Calculated properties

According to DFT-PBEsol, Sn2PbTe3 (Immm, #71) has a formation energy per atom of -0.32 eV atom⁻¹. At the rVV10 level, IrMnCaGe2 (100) (I-4m2, #119) (8.0 Å thick) shows an electron work function of 3.94 eV. At the rVV10 level, a neutral V_{Pt} center (5-fold site) in AgPt3Ca2Ge4 (P-4m2, #115) (simulation box of 30 atoms) shows a density of electronic states g(E) within roughly 0.4 eV on either side of the Fermi level of 0.464 states/eV per atom. According to SG4, a two-dimensional structure of platinum ditelluride (P63mc, #186) (1-layer-thick film) has a conduction band minimum below the vacuum level of 3.92 eV.